DFT results

Formula, Space group, Case, Functional, Remark, Result
Ru2IrCo, I4/mmm, "(100) facet, thickness t = 5.6 Å", LDA, -, density of states within about 0.2 eV of the Fermi level 1.747 states/eV per atom
hexagonal close-packed Ti, -, "(0001) facet, thickness t = 13.9 Å", PBE, -, density of states within about 0.2 eV of the Fermi level 1.523 states/eV per atom
InAlNSb, R3m, -, PBE, -, density of states within about 0.2 eV of the Fermi level 0.243 states/eV per atom
rutile VO2, P42/mnm, "(001) facet, thickness t = 4.2 Å", revPBE, -, density of states within about 0.2 eV of the Fermi level 0.330 states/eV per atom; spin polarisation near the Fermi level 99.14 %; largest spin moment on one atom 0.810 μB
VSn2S6, C2/m, "two-dimensional structure, 1-layer slab", PBE+D3(BJ), -, density of states within about 0.2 eV of the Fermi level 0.361 states/eV per atom; spin polarisation near the Fermi level 97.26 %; largest spin moment on one atom 0.984 μB
VCrPt4, C2/m, -, PBE, not the ground state, density of states within about 0.2 eV of the Fermi level 0.894 states/eV per atom; spin polarisation near the Fermi level 22.28 %; largest spin moment on one atom 1.676 μB
PtSTe, P3m1, "(11-20) surface, 5.8 Å film", PBE+rVV10L, doubtful, density of states within about 0.2 eV of the Fermi level 0.285 states/eV per atom
MnZnS2, -, "(110)-oriented film, roughly 7 Å in thickness, a {100} face of the cubic parent, outermost manganese substituted with tin", PBE, -, density of states within about 0.2 eV of the Fermi level 0.146 states/eV per atom; largest spin moment on one atom 4.362 μB
SnSTe, P3m1, "two-dimensional structure, number of layers: 3", r2SCAN+D3(BJ), -, density of states within about 0.2 eV of the Fermi level 0.241 states/eV per atom
SrCuNiAs2, I-4m2, "(100) facet, thickness t = 8.3 Å", PBEsol, -, density of states within about 0.2 eV of the Fermi level 0.444 states/eV per atom
KNiS2, C2/c, -, r2SCAN, -, density of states within about 0.2 eV of the Fermi level 0.516 states/eV per atom
Ti3Nb2N5, Immm, "(001) surface, 7.6 Å film", LDA (VWN), -, density of states within about 0.2 eV of the Fermi level 0.518 states/eV per atom